At the r2SCAN+rVV10 level, (0001)-oriented wurtzite Al0.67Sc0.33N between shorted (111)-oriented platinum electrodes (8 cation planes thick, ordered alloy with zigzag chains of the rarer cation, fcc Pt strained to fit the film, single domain, with 1/3 O added for each outermost cation at its top interface, polarized toward the top interface, planes counted from the interface that the polarization points away from) (remark: not checked against measurements; an interface reacted) shows a local density of states at the Fermi energy in cation plane 7 of 0.0018 per eV per cation and a local density of states at the Fermi energy in cation plane 8 of 0.029 per eV per cation.
At the r2SCAN+rVV10 level, (0001)-oriented wurtzite Al0.67Sc0.33N between shorted (111)-oriented aluminum electrodes (8 cation planes thick, ordered alloy with zigzag chains of the rarer cation, fcc Al strained to fit the film, abrupt single-domain model, polarized from bottom to top, with one N moved from the film's outermost layer into the electrode at the bottom interface, one per 55 Å², neutral cell, planes counted from the interface that the polarization points away from) (remark: not checked against measurements; an electrode reconstructed) shows a local density of states at the Fermi energy in cation plane 7 of 0.0070 per eV per cation and a local density of states at the Fermi energy in cation plane 8 of 0.045 per eV per cation.
At the r2SCAN+rVV10 level, an orthorhombic (Pca2_1) Hf0.5Zr0.5O2(001) ferroelectric capacitor with Mo(110) electrodes at zero bias (8 cation planes thick, ordered alloy, bcc Mo strained to fit the film, abrupt single-domain model, polarization counted from cubic fluorite, with Ru in place of the metal of the electrode's first plane at its top interface, polarized toward the top interface, planes counted from the interface that the polarization points away from) (remark: not checked against measurements; an electrode reconstructed) shows a local density of states at the Fermi energy in cation plane 7 of 0.0054 per eV per cation and a local density of states at the Fermi energy in cation plane 8 of 0.12 per eV per cation.
According to r2SCAN+rVV10, a shorted capacitor of tetragonal (P4mm) PbZr0.5Ti0.5O3 (001) between Au(001) electrodes (16 cation planes thick, ending in (Zr,Ti)O2 below and PbO above, ordered alloy, fcc Au strained to fit the film, abrupt single-domain model, polarized away from the top interface, planes counted from the interface that the polarization points away from) (remark: not checked against measurements) has a local density of states at the Fermi energy in cation plane 7 of 3.4e-06 per eV per cation, a local density of states at the Fermi energy in cation plane 8 of 2.1e-06 per eV per cation, a local density of states at the Fermi energy in cation plane 9 of 3.2e-07 per eV per cation, a local density of states at the Fermi energy in cation plane 10 of 9.8e-06 per eV per cation, a local density of states at the Fermi energy in cation plane 11 of 3e-06 per eV per cation and a local density of states at the Fermi energy in cation plane 12 of 0.00019 per eV per cation.